Q: What does LAK give for Sc$_2$Te$_2$S [C2/c] (remark: doubtful: it includes the strain energy of another functional's geometry)?
A: The E$_{mix}$ (ref. Sc$_2$S$_3$ and Sc$_2$Te$_3$, both C2/c) is 69.09 meV atom⁻¹.